First-principles data

Compound & Space group & Theory & Net magnetic moment [μB per atom] \\
\hline
ordered In$_{0.75}$Ga$_{0.25}$N & P6$_3$mc & HSE06+D3 & 0.0 \\